Simulation summary

At the LAK level, ordered Ba0.5Ca1.5IrAgN (space group No. 69) shows an average DOS within approximately ±0.4 eV of the Fermi level of 0.365 states/eV per atom.
According to mBJ, ZrRu2Si (space group No. 225) (uniaxial strain ∥ [001]: -3%, transverse dimensions constant) (remark: doubtful: the gap is so narrow that the bands may be crossed or inverted) has a calculated E_g^dir of 0.198 eV.
At the HSE06 level, MnRh2Ga (space group No. 225) (+1.5% strain applied along the [001] axis) shows a volume of 13.9 Å3/atom.
At the r²SCAN level, In4NP2As (space group P3m1) (on the lattice of In4NP2Sb) shows a mean NN distance of 2.465 Å and a mean bond length between the As site and its 4 nearest neighbours of 2.638 Å.